Simulation summary

crystal & symmetry & case & method & remark & result \\
\hline
BiSbTe3 & P2/m & interstitial As, an ordered alloy, with the pure elements as reservoirs & r²SCAN+rVV10 with HSE06 band edges & an unsure finite-size correction; a lower state may be missing; not checked against measurements & formation energy for E$_{F}$ in the middle of the band gap 1.80 eV; most stable charge state with the Fermi level at midgap 3 e \\
Ir & No. 225 & decohesion at a (111) layer of interstitial hydrogen atoms, hydrogen sheet concentration 7.82/nm², equivalent to 1 in every 2 primitive planar cells, neutral supercell, split at an interlayer distance of 2.22 Å & DFT (r2SCAN) & - & cleavage stress σ at an opening of 0.25 Å (unrelaxed) 27.8 GPa; cleavage stress σ at an opening of 0.39 Å (unrelaxed) 30.4 GPa; cleavage stress σ at an opening of 0.45 Å (unrelaxed) 30.0 GPa; cleavage stress σ at an opening of 0.65 Å (unrelaxed) 25.8 GPa; cleavage stress σ at an opening of 0.9 Å (unrelaxed) 18.8 GPa; cleavage stress σ at an opening of 1.4 Å (unrelaxed) 8.57 GPa \\
(Ga + Mo)-doped rutile TiO$_{2}$ (16-f.u. cell, Ti sites substituted with 2 Ga and 1 Mo) & - & most stable configuration found, cell and ions fully relaxed, Cm symmetry & r²SCAN+rVV10 & not checked against measurements & effective coordination number (ECN) of gallium 6; maximum Ga displacement from the ideal position 0.04 Å; mean Mo–X distance (X = bonded atom) 1.900 Å; minimum Mo bond distance d$_{min}$ 1.850 Å; effective coordination number (ECN) of molybdenum 5.7; maximum Mo displacement from the ideal position 0.11 Å \\
MnCl2(10-14) & - & reaction Mn* + CNCH3(g) → Mn(CNCH3)* at a top Mn atom (originally bonded to 5 Cl), 1.58 nm² cell & r²SCAN+rVV10 & not checked against measurements & reaction energy ΔE for taking up the ligand -0.93 eV \\
Ga-Zn-O in the amorphous phase (Ga:Zn at. ratio 2:1) & - & O atom (neighbours Ga at 1.92 Å (which has 5 O), Ga at 1.94 Å (3 O), Zn at 2.02 Å (4 O), Zn at 2.05 Å (4 O); 2.94 Å from the defect) at an O vacancy holding one H (charge +1; as H on metal; the missing O was bonded to 2 Ga and 2 Zn; nearest metals Ga at 2.2 Å, Zn at 2.4 Å, Ga at 2.4 Å, Zn at 2.6 Å and Ga at 3.5 Å) & r²SCAN ΔSCF & not checked against measurements; a learned potential made the glass; without the cell's charged background, about 0.2 eV higher per unit of positive charge & O 1s binding energy relative to the average for oxygen in the defect-free film 0.00 eV \\
wurtzite BeO & - & Li$_{\mathrm{Be}}$-H$_{\mathrm{i}}$ associate, most stable geometry for each charge state & DD-r²SCAN & not checked against measurements & (1+/0) donor level above the valence band 1.27 eV; pressure derivative of the (+1/0) level position above the valence-band maximum -2 meV/GPa; ∂(E$_{CBM}$ − ε(+1/0))/∂P 53 meV/GPa \\
free-standing ($\bar{1}$11) slab of monoclinic (P21/c) ZrO$_{2}$ with 6 cation layers & - & unpassivated, 1 Ta on Zr sites and 1 N on O sites per 44 Å² surface cell, dopants in the subsurface cation layer & r²SCAN+rVV10 & not checked against measurements & minimum Ta–N distance 2.04 Å; mean bond-vector change far from the dopant atoms 0.01 Å \\
added fluorine atom in amorphous W$_{4}$N & - & single cell, lowest-energy site, W neighbors at 2.11, 2.12 and 2.27 Å & DFT (r2SCAN) & a most stable site has a host atom moved to another place, and a lower one may have been missed; a learned potential made the glass & Bader charge on F -0.77 e; estimated partial volume per F atom 13.2 Å³; largest displacement magnitude among host atoms (on N) 1.60 Å \\
ZrO$_{2}$($\bar{1}$11) (monoclinic, clean surface) & - & recoil ejection of O from the surface, θ = 50° from the outward normal, φ random over open azimuths, highest atom O with 2 O-Zr surface bonds, E$_{R}$ = 16.78 eV, 1.33 nm² cell, T = 0 K, one trajectory & r²SCAN molecular dynamics & - & out-of-plane kinetic energy of the oxygen atom at 5.82 fs 6.33 eV; out-of-plane kinetic energy of the oxygen atom at 12.09 fs 4.87 eV; out-of-plane kinetic energy of the oxygen atom at 18.98 fs 3.09 eV; out-of-plane kinetic energy of the oxygen atom at 28.28 fs 1.84 eV; out-of-plane kinetic energy of the oxygen atom at 40.44 fs 1.21 eV; out-of-plane kinetic energy of the oxygen atom at 54.45 fs 0.98 eV \\
an O vacancy with added F near the interface of HfSiO4 on Si(001) & - & 0.4 Å into the amorphous HfSiO4 from interface 1, the upper (001) face of Si against HfSiO4 & hybrid DFT (HSE06) & one site in one model; not checked against measurements & E$_{b}$(F) at constant q = +1 (vs. free F atom, E$_{b}$ > 0 means bound) 5.90 eV; F detachment energy to a free atom (electron chemical potential at the Si valence band top, positive if bound) 5.86 eV; energy required to remove F as a free atom with E$_{F}$ at the center of the Si bandgap 5.30 eV; dissociation energy to release a free F atom with the Fermi level at the CBM of Si (positive if bound) 4.74 eV \\
CHCCHCCF$_{2}$ adsorbate on Al/Cu-terminated θ-phase CuAl$_{2}$(101) & - & - & detailed balance with unit sticking on r²SCAN+rVV10//rev-vdW-DF2 & the same calculation in rev-vdW-DF2 missed its lab check on binding energies & log10 of the desorption rate constant in s⁻¹ at 200 °C -15.6; log10 of the desorption rate constant in s⁻¹ at 300 °C -9.4; log10 of the desorption rate constant in s⁻¹ at 400 °C -5.0 \\
NbC & No. 225 & Pd hopping between interstitial positions & DFT (r2SCAN) & - & QTAIM (Bader) net atomic charge of Pd at the saddle point -0.24 e; Pd magnetic moment at the saddle point 0 Bohr magnetons; saddle-point relaxation volume 24.6 Å³; shortest Pd–C separation in the transition-state geometry 1.96 Å; shortest Pd–Nb separation in the transition-state geometry 2.25 Å \\
galena (PbS) & - & point defect Na$_{\mathrm{i}}$ & DD-RSH-CAM & - & shortest Na–S bond length, q = +1 2.70 Å \\
Mg/W co-substituted Pca2₁ Hf$_{0.5}$Zr$_{0.5}$O$_{2}$ (Mg on 3.12% of cation sites, W on 3.12% of cation sites) & - & mechanically free, single SQS configuration Hf$_{15}$Zr$_{15}$MgWO$_{64}$, uniform polarization flip, spacer layers turn polar and polar layers turn into spacers & r²SCAN+rVV10 & not checked against measurements; another path to the same state is lower & ferroelectric switching barrier 77.0 meV per formula unit \\
HfO$_{2}$ & No. 29 & Al$_{\mathrm{Hf}}$-F$_{\mathrm{O}}$ associate, charge -1, spin 1/2, on the O site with 3 Hf at a mean 2.10 Å, about C1 symmetry, nucleus: Hf with 7 O at 2.05 to 2.28 Å, 3.24 Å from the atom with the most spin & PBEsol on HSE06 geometries & hardly checked against measurements for such a metal; this charge is never the stable one; the electron may be partly the host's own; the orbital term is left out, and may be large; the isotropic part lacks core polarization & ¹⁷⁷Hf Fermi contact hyperfine interaction 6.27 MHz; dipolar ¹⁷⁷Hf hyperfine coupling constant T (A∥ = a$_{iso}$ + 2T) 7.83 MHz \\
hexagonal La$_{2}$O$_{3}$ & - & F$_{\mathrm{O}}$-N$_{\mathrm{O}}$ associate, charge -1, spin 1/2, on the O site with 6 La at a mean 2.73 Å and the O site with 4 La at a mean 2.39 Å, about Cs symmetry, nucleus: La with 7 O at 2.36 to 2.90 Å, with the most spin, mean of 2 alike & PBEsol on HSE06 geometries & hardly checked against measurements for such a metal; this charge is never the stable one; the defect's images may have set the spin's place; the orbital term is left out, and may be large; the isotropic part lacks core polarization & ¹³⁹La isotropic hyperfine coupling constant 10.4 MHz; axial component T of the ¹³⁹La A-tensor (A∥ = a$_{iso}$ + 2T) 5.90 MHz \\
initially bare Al(110), then modified (added Cl: 4.4 per nm²) & - & recoil ejection of AlCl from the surface, kick along the outward normal to the group fragment of 1 Al and 1 Cl as a whole with ligands that it shared with its neighbours, which has 7 Al-Al, 1 Al-Cl and 1 Cl-Al bonds to the surface and whose Al lies 2.12 Å below the highest atom, 0.90 nm² cell at 0 K & RPBE on r²SCAN geometries & the same calculation in r2SCAN missed its lab check on differences between elements' cohesive energies & frozen-atom removal energy (to take neutral fragment of 1 Al and 1 Cl far away with every atom frozen) 1.99 eV \\
gaseous WHBr(CO)5 & - & - & ωB97X-D3(BJ) & - & μ 2.55 D \\
SiMe4 adsorbed on hydroxylated bixbyite In2O3(111), with 3.4 bridging OH per nm² & - & coverage 0.56 per nm², reacted: split into SiC3H9 (on O) and CH3O (with O from the surface, unbound), 1 Si-C bond opened & RPBE-D3//r²SCAN+rVV10 & not checked against measurements; electrons probably enter the slab's conduction band, so it's sensitive to the cell and method; other products may be lower & E$_{ads}$ for reactive adsorption from the gas phase (negative if exothermic) -0.63 eV \\
rock salt MgO & - & Ti$_{\mathrm{Mg}}$-V$_{\mathrm{Mg}}$ associate, charge 0, atom: O with 1 Ti at 2.00 Å and 5 Mg at 2.14 to 2.25 Å, 2.0 Å from the defect & HSE06 ΔSCF on r²SCAN geometries & such values missed their lab check & O 1s core-electron binding energy shift (ΔCEBE) relative to the pristine lattice 0.73 eV \\
GaSb & No. 216 & Sb PKA, primary knock-on atom with 4 bonds to Ga, given 11.9 eV of kinetic energy along [0.32 -0.48 1], 26° from head-on with a bonded neighbor, aimed 1.2 Å wide of the Ga atom 2.4 Å ahead, one 144-atom simulation at 0 K & r²SCAN molecular dynamics & - & potential energy relative to the perfect crystal at 861.16 fs 6.99 eV; potential energy relative to the perfect crystal at 1288.66 fs 5.48 eV \\
gas-phase reaction CoCp2 + Si(OCH3)(OSiH3)3 → Co(CH3O)Cp + Si(OSiH3)3(cyclo[CHCHCHCHCH]) & - & second reactant: a molecular model of a methoxy group; surface modeled: silica & r²SCAN-D4//ωB97X-D3(BJ) & not checked against measurements; another of the model's groups binds in the highest saddle, which may lie too low; spin-contaminated & H(TS) − H(separated reactants) at 298 K, doublet path, step 1 of 2 138.0 kJ/mol \\
SiO$_{2}$(101) (α-cristobalite, 4.9 single silanols/nm²) & - & band of the O-H stretch of OH bonded to Hf and Si (one mode per cell) at the reacting site after the step O-Hf(NEtMe)(OH)2* + H2O → O-Hf(OH)3* + HNEtMe (earlier: Hf(NEtMe)4 binds at O-H and loses NEtMe as HNEtMe, then H2O replaces the grafted group's NEtMe with OH, releasing HNEtMe (twice)), 1.6 nm² supercell & DFT (PBEsol) & such values missed their lab check in r2SCAN+rVV10; the product may have lower forms & ν̃_harm 3543 cm^-1 \\
Ru & No. 194 & random substitution of ruthenium by manganese, 12.0 per 100 host sites, ferromagnetic initial configuration & LDA on PBEsol geometries & - & site-averaged absolute magnetic moment 0.00 Bohr magnetons; largest local magnetic moment magnitude 0.05 Bohr magnetons \\
orthorhombic Sb2Se3 & Pnma & Cl on Se's site, on the 4c site with 3 Sb neighbours at a mean 2.76 Å & r²SCAN+rVV10 with HSE06 band edges & a lower state may be missing; this method missed its lab check & (1+/1−) transition level above the valence band 1.21 eV; (1+/1−) transition level below the conduction band 0.21 eV \\
oxygen-vacancy–chlorine complex near the interface of SiO$_{2}$-capped polar GaN & - & 0.7 Å into amorphous SiO$_{2}$ from interface 1 (Ga face, (0001), of GaN) & DFT (r2SCAN) & one site in one model; a metastable level in HSE06; includes a wider rearrangement of the stack; the same calculation in HSE06 missed its lab check & (0/-1) charge transition level above the VBM of GaN 1.99 eV \\
wurtzite AlN containing 8.33 at.% yttrium relative to total cations & - & (0001) film, ε$_{xx}$ = ε$_{yy}$ = -3%, single SQS cell (Al$_{44}$Y$_{4}$N$_{48}$), lowest unconstrained switching pathway found, 48 f.u. switched & HSE06 on r²SCAN+rVV10 geometries & not checked against measurements & ferroelectric switching barrier 72.2 meV per formula unit \\
HF$_{2}$⁻-mediated Sc–N bond scission in the ScN model cluster Sc(OH)F(H$_{2}$O)-NHSc(OH)$_{2}$(H$_{2}$O) in water & - & plus 3 explicit H2O, etchant conc. 1 M, route beginning with attachment of the incoming group to the metal & ωB97M-V/C-PCM//B3LYP-D4 & this method missed its lab check; includes the metal's uptake of water; the metal may hold too few waters; forms with a further bridge, which can be much lower, were left out & relative Gibbs energy of the pre-reactive complex (25 °C, separated reactants as zero) -107.7 kJ/mol; G$_{rel}$ of the 1st TS (forming Sc–F bond, 25 °C, zero at separated reactants) -78.4 kJ/mol; Gibbs free energy of the first intermediate (bond intact, new non-water ligand on the metal) relative to the separated reactants at 25 °C -142.5 kJ/mol; ΔG‡(TS2) with respect to the separated reactants for Sc–F bond formation at 25 °C -107.0 kJ/mol; ΔG(separated reactants → Int2) at 25 °C, with the bond still intact and a new ligand other than water on the metal -175.6 kJ/mol; Gibbs energy of the third activated complex (breaking of the Sc-N bond and transfer of H) minus that of the separated reactants at 25 °C -113.0 kJ/mol \\
elementary step SiH$_{3}$Cl* → SiH$_{2}$Cl* + H* on the Si-precovered (7.6 per nm²) Si-terminated IrSi(011) surface, axes b < a < c & - & 1.57 nm² surface supercell & harmonic transition-state theory on RPBE//rev-vdW-DF2 & - & log10 of the site-normalized backward rate constant in s⁻¹ at unit coverages, 300 °C 1.3; log10 of the reactive uptake coefficient per gas-surface collision at T = 300 °C -8.0 \\
gaseous RuH(PF3)4 & - & name: hydridotetrakis(trifluorophosphine)ruthenium & G0W0@ωB97X-D3(BJ)//ωB97X-D3(BJ) & not checked against measurements & electron binding energy of occupied level 19, numbered downward from the highest with degenerate levels taken together 19.7 eV; electron binding energy of occupied level 20, numbered downward from the highest with degenerate levels taken together 22.8 eV; electron binding energy of occupied level 21, numbered downward from the highest with degenerate levels taken together 38.6 eV; electron binding energy of occupied level 22, numbered downward from the highest with degenerate levels taken together 40.1 eV \\
tetragonal (P42/nmc) Hf0.5Zr0.5O2 with Y on 12.5% of the cation sites and F on 6.25% of the anion sites & - & stress-free, one quasi-random Hf14Zr14Y4O60F4 cell & hybrid DFT (HSE06) & not checked against measurements; the tetragonal cell is distorted, and is tetragonal only on average; the cell is held, and may deform if free & average ion-clamped dielectric constant ε$_{∞}$ 4.32 \\
Ni at a Σ = 11 (332)[1$\bar{1}$0] symmetric tilt GB in body-centred cubic Mo & - & 0.93 nm² per solute atom & RPBE & only its sign in r2SCAN was checked against measurements & effect of solute on work of separation, per solute atom, Rice-Wang (positive = cohesion-enhancing, negative = embrittling), ground-state solute site on either fracture surface 0.05 eV \\